According to PBE+rVV10L, Hf2ZrVSe8 (hafnium zirconium vanadium selenide) (No. 164) (remark: doubtful: it includes the strain energy of another functional's geometry) has an energy of formation of -1.13 eV/atom.

At the PET-MAD-S 1.6 (machine-learned potential) level, TaNbN2 (tantalum niobium nitride) (No. 5) shows an energy of formation of -1.30 eV/atom.